[r2SCAN ΔSCF] a-HfO₂ between two TiN(001) contacts, Ti atom (bonded to 1 O at 1.89 Å and 5 N at 2.05 to 2.16 Å; bonded to the added O; in the electrode's outer plane) at interstitial O (1.7 Å into the amorphous HfO2 from the electrode's outer plane) in a stack (remark: atoms' shifts narrowly missed their lab check; one small model of the interface; the stack has a lower, rebuilt form; includes a wider rearrangement of the stack; atoms move off their sites): Ti 2p BE shift vs. the same atom without the defect = 0.17 eV